First-principles data

| Formula | Space group | System | Method | V/N [A^3/atom] |
|---|---|---|---|---|
| Cd$_{2}$HfTiO$_{6}$ | R3, rhombohedral | +1.5% [0001] uniaxial strain | hybrid DFT (HSE06) | 13 |
| CuSbAs2 | I-42d | -1.5% biaxial strain in the (001) plane | DFT (r2SCAN) | 24 |